Computed values

orthorhombic YFeB4 (Pbam) by r²SCAN => yttrium 4d occupation number per atom 2.0, occupied Y 4d band center relative to the Fermi level -4.23 eV, iron 3d occupation number per atom 6.7, occupied Fe 3d band center relative to the Fermi level -2.51 eV, boron 2p occupation number per atom 2.5, occupied B 2p band center relative to the Fermi level -4.53 eV
Sr2NiGa3Ge4 (P-4m2) by r²SCAN => nickel 3d occupation number per atom 9.0, occupied Ni 3d band center relative to the Fermi level -1.46 eV, gallium 4s occupation number per atom 1.1, occupied Ga 4s band center relative to the Fermi level -7.23 eV, gallium 4p occupation number per atom 2.2, occupied Ga 4p band center relative to the Fermi level -4.45 eV
monoclinic Cs4Bi2O5 (Cm) by r2SCAN+rVV10 => cesium 5p occupation number per atom 5.9, normalized first moment of the occupied Cs 5p projected density of states about the VBM -7.35 eV, bismuth 6s occupation number per atom 1.4, normalized first moment of the occupied Bi 6s projected density of states about the VBM -8.23 eV, bismuth 6p occupation number per atom 1.8, normalized first moment of the occupied Bi 6p projected density of states about the VBM -2.41 eV
rhombohedral Tl4Ce3YS8 (R-3m) by r2SCAN+rVV10 => yttrium 4d occupation number per atom 1.7, sulfur 3p occupation number per atom 4.6, normalized first moment of the occupied S 3p projected density of states about the VBM -3.24 eV